{"compound": "2×1-reconstructed Si0.5Ge0.5(100) with one H on each dimer atom, modified by H-to-F replacement at 6.5 per nm²", "system": "recoil ejection of F from the surface, outermost F atom with 1 F-Si bond to the surface, recoil along the outward surface normal, 1.22 nm² cell, 0 K", "method": "r²SCAN molecular dynamics", "remark": "not checked against measurements", "estimated kinetic energy of outward center-of-mass motion of escaped F3Si for a recoil of 4.939 eV [eV]": 0.13, "estimated kinetic energy of outward center-of-mass motion of escaped F3Si for a recoil of 5.352 eV [eV]": 0.29, "estimated kinetic energy of outward center-of-mass motion of escaped F3Si for a recoil of 6.285 eV [eV]": 0.57, "estimated kinetic energy of outward center-of-mass motion of escaped F3Si for a recoil of 7.786 eV [eV]": 0.92, "estimated kinetic energy of outward center-of-mass motion of escaped F3Si for a recoil of 8.666 eV [eV]": 0.99, "estimated asymptotic outward kinetic energy of F for an initial recoil energy of 9.646 eV [eV]": 0.62}